Simulation summary

compound & space group & system & functional & result \\
\hline
C7H7NO6Sr & P-1, No. 2 & O vacancy (VO), 2i site at (0.35, 0.85, 0.47) & DD-RSH-CAM & (+2/0) CTL above the VBM 3.32 eV; (+2/0) CTL below the CBM 3.40 eV \\
ordered Cd0.75Zn0.25Te & I-42m, No. 121 & (110)-oriented surface, top layer CdZnTe2, then Te, from the bulk band edges & r2SCAN+rVV10 & conduction band minimum below the vacuum level 4.2 eV \\
BeCdO2 & I-42d, No. 122 & (110)-oriented surface, top layer O, then CdBe, from the bulk band edges & DFT-r2SCAN & conduction band minimum below the vacuum level 4.2 eV \\
ZnAg2Sr5 & I4/mcm, No. 140 & (101)-oriented surface, top layer a half layer of Sr, then Sr and Ag & DFT-r2SCAN & out-of-plane displacement of outer strontium atoms (positive away from the slab centre) -0.06 angstrom \\
Na2MgC2O6 & R-3, No. 148 & (0001)-oriented surface, top layer Na, then CO3 & DFT-r2SCAN & out-of-plane displacement of outer sodium atoms (positive away from the slab centre) -0.43 angstrom \\
trititanium aluminide (Ti3Al) & P6_3/mmc, No. 194 & (10-10)-oriented surface, top layer TiAl, then 2 Ti & DFT-r2SCAN & isotropic part of the surface stress tensor (positive for tension) 2.2 N/m \\
ZnCd2Se2S & Cmc2_1, No. 36 & (100)-oriented surface, top layer CdSe, then ZnS, from the bulk band edges & r2SCAN+rVV10 & ionization potential 6.0 eV \\
L12 Ni3Ge & Pm-3m & (110) surface, ending in 2 Ni over NiGe & DFT-r2SCAN & workfunction 4.3 eV \\
Ga4GeSb2Te & I-42m, No. 121 & (001)-oriented surface, top layer a half layer of Ga, then 2 Sb, from the bulk band edges & DFT-HSE06 & ionization potential 4.6 eV \\
Sn2ZnO5 & Cmcm, No. 63 & (100)-oriented surface, top layer Sn2ZnO5, then Sn2ZnO5, from the bulk band edges & DFT-r2SCAN & conduction band minimum below the vacuum level 4.7 eV \\
BiSrSe2F & P4/nmm, No. 129 & - & r2SCAN+rVV10 & monolayer thickness between outermost atomic centers 11.52 angstrom; lattice strain on going from bulk to free-standing monolayer -0.4 %; stacking period per layer in the parent crystal 14.50 angstrom; d_min (interlayer, atom to atom) 3.44 angstrom \\
Sr0.75Ca2.25SiO & Pnma, No. 62 & random solid solution & DFT-HSE06 & calculated band-gap energy (incl. SOC) 0.57 eV; calculated band-gap bowing 0.18 eV \\